Q: What does HSE06 hybrid DFT give for the Ta(Mn) defect in L12 MnPt3 [Pm-3m, No. 221] (1 out of 8) (remark: doubtful)?
A: The ΔE_sub is -1.8 eV.